First-principles data

Task: estimate the DFT-r2SCAN result for O substituting for N in Ti4N2AsSb (P-6m2) (1 in 8).
Answer: density of states within about 0.4 eV of the Fermi energy 0.484 states/eV per atom

Q: What does r2SCAN+rVV10 give for a neutral silicon-on-cobalt antisite defect in LaIrCoSi₂ (I4̄m2) (25-atom supercell)?
A: The density of states within about 0.4 eV of the Fermi energy is 0.476 states/eV per atom.

Task: estimate the DFT-HSE06 result for a hafnium-on-vanadium substitution in VWMoRu (F4̄3m) (1 out of 8).
Answer: density of states within about 0.4 eV of the Fermi energy 0.692 states/eV per atom

Q: What does DFT-r2SCAN give for a niobium-on-aluminum substitution in aluminum diboride (AlB₂) (P3̄m1) (1 out of 18)?
A: The density of states within about 0.4 eV of the Fermi energy is 0.107 states/eV per atom.

Task: estimate the DFT-PBEsol result for an antimony-on-phosphorus substitution (8-fold site) in La₂Cu₂P₃ (P1̄) (1 out of 12).
Answer: density of states within about 0.4 eV of the Fermi energy 0.183 states/eV per atom

Q: What does DFT-HSE06 give for a neutral nickel-on-silicon antisite defect (next to 2 Co, 5 Ni and 6 Si) in CoNi₃Si₄ (R3) (32-atom supercell)?
A: The density of states within about 0.4 eV of the Fermi energy is 0.251 states/eV per atom.

Task: estimate the HISS result for Y4AsSe3 (Pm-3m).
Answer: density of states within about 0.4 eV of the Fermi energy 0.392 states/eV per atom

Task: estimate the HSEsol result for PtNi3GeSi3 (R3) (remark: doubtful: the average over energy may be far from the value at the Fermi level itself, and can even change the other way).
Answer: density of states within about 0.4 eV of the Fermi energy 0.264 states/eV per atom

Task: estimate the BEEF-vdW result for a neutral B interstitial in BaAgZn2 (R-3m) (32-atom cell).
Answer: density of states within about 0.4 eV of the Fermi energy 0.606 states/eV per atom

Q: What does DFT-PBEsol give for Co₆GaAl₅ (Cmmm) (remark: doubtful: the average over energy may be far from the value at the Fermi level itself, and can even change the other way)?
A: The density of states within about 0.4 eV of the Fermi energy is 0.521 states/eV per atom.

Task: estimate the DFT-HSE06 result for an arsenic-on-silicon substitution in Ta₃Si₂ (P4/mbm) (1 out of 12).
Answer: density of states within about 0.4 eV of the Fermi energy 0.429 states/eV per atom

Q: What does DFT-HSE06 give for a neutral gold-on-arsenic antisite defect in Ca₂Au₂AsSb (P3m1) (24-atom supercell)?
A: The density of states within about 0.4 eV of the Fermi energy is 0.125 states/eV per atom.

Task: estimate the r2SCAN+SOC result for ZrSbSe (C2/m).
Answer: density of states within about 0.4 eV of the Fermi energy 0.204 states/eV per atom

Q: What does HSE12s give for a neutral iron-on-cobalt antisite defect (site 2 of 3) in FeCo₅Ni₁₂ (Cmmm) (36-atom supercell)?
A: The density of states within about 0.4 eV of the Fermi energy is 0.283 states/eV per atom, the spin polarisation near the Fermi level is -22.57 %, the total magnetization of the cell is 50.8 μB and the maximum atom-resolved spin moment is 3.497 μB.

Q: What does DFT-PBEsol give for a neutral La vacancy (site 1 of 4) in La7Ir2Te2 (Imm2) (33-atom cell)?
A: The density of states within about 0.4 eV of the Fermi energy is 1.036 states/eV per atom.

Q: What does DFT-HSE06 give for a neutral aluminum-on-molybdenum antisite defect (next to 9 Al and 3 Co) in Mo₂CoAl₉ (P1) (36-atom supercell)?
A: The density of states within about 0.4 eV of the Fermi energy is 0.161 states/eV per atom, the spin polarisation near the Fermi level is 4.23 %, the total magnetization of the cell is 4.544 μB and the maximum atom-resolved spin moment is 1.646 μB.